Calculated properties

Q: What does DFT-r2SCAN give for Ba3Ta2O8 (R-3m)?
A: The lattice parameter a is 6.074 Å and the c is 21.34 Å.